Computed values

Calculations on a Ga vacancy with added 2 H near the interface of amorphous SiO2 on amorphous InGaZnO4 (model 2) (2.4 Å into the amorphous InGaZnO4 from interface 1) with r2SCAN (remark: one site in one model; includes a wider rearrangement of the stack; not checked against measurements) yield an energy of reaction for passivation, atoms referenced to H2 molecules, Fermi energy at midgap of a-InGaZnO4 (negative = exothermic) of -3.99 eV.